{"compound": "hexagonal Co3YB2", "space_group": "P6/mmm, no. 191", "system": "at a pressure of 5 GPa", "method": "DFT (PBEsol)", "minimum optical phonon frequency ω_min at the Γ point (imaginary modes negative) [1/cm]": 169.8}
{"compound": "orthorhombic ZnSrBaP2", "space_group": "Cmc21, no. 36", "method": "HSE06 hybrid DFT", "minimum optical phonon frequency ω_min at the Γ point (imaginary modes negative) [1/cm]": 64.12}
{"compound": "rhombohedral ZnCuIrSr", "space_group": "R3m, no. 160", "system": "-1.5% [1-100] uniaxial strain, lateral dimensions fixed", "method": "HSE06 hybrid DFT", "minimum optical phonon frequency ω_min at the Γ point (imaginary modes negative) [1/cm]": 67.25}
{"compound": "monoclinic ZnHgCd2Te4", "space_group": "Cm, no. 8", "method": "DFT (PBEsol)", "minimum optical phonon frequency ω_min at the Γ point (imaginary modes negative) [1/cm]": 23.63}
{"compound": "monoclinic Al2Ba2O5", "space_group": "C2/m, no. 12", "method": "r2SCAN meta-GGA", "minimum optical phonon frequency ω_min at the Γ point (imaginary modes negative) [1/cm]": 71.08, "mean clamped-ion dielectric constant": 3.551, "n_avg (long-wavelength limit, mean over directions)": 1.884}
{"compound": "orthorhombic Ag2Au3", "space_group": "Immm, no. 71", "method": "SevenNet-0 (machine-learned potential)", "minimum optical phonon frequency ω_min at the Γ point (imaginary modes negative) [1/cm]": 36.23}
{"compound": "Ge2Sn5Si", "space_group": "Cmm2", "system": "+3% biaxial strain in the (001) plane", "method": "DFT-LDA", "minimum optical phonon frequency ω_min at the Γ point (imaginary modes negative) [1/cm]": 46.47}
{"compound": "cubic PtCoSi", "space_group": "F-43m, no. 216", "system": "lattice parameters set to IrPtSi values", "method": "r2SCAN meta-GGA", "minimum optical phonon frequency ω_min at the Γ point (imaginary modes negative) [1/cm]": 188.3}
{"compound": "orthorhombic AlTaNb6", "space_group": "Cmmm, no. 65", "method": "DFT (PBEsol)", "minimum optical phonon frequency ω_min at the Γ point (imaginary modes negative) [1/cm]": 106.3, "electron-phonon coupling parameter": 0.867, "conduction-electron mean free path at 300 K [nm]": 2.455}
{"compound": "trigonal Zn2OCl2", "space_group": "P-3m1, no. 164", "method": "PBEsol+D3", "minimum optical phonon frequency ω_min at the Γ point (imaginary modes negative) [1/cm]": -25.77}
{"compound": "HfTi2Zn3", "space_group": "P-3m1", "method": "PET-OMat-S (machine-learned potential)", "minimum optical phonon frequency ω_min at the Γ point (imaginary modes negative) [1/cm]": 101.7}
{"compound": "monoclinic PbCl2 (lead chloride)", "space_group": "P21/m, no. 11", "system": "biaxial ε_∥ = +1.5%, (100) plane", "method": "DFT (PBEsol)", "minimum optical phonon frequency ω_min at the Γ point (imaginary modes negative) [1/cm]": 39.57}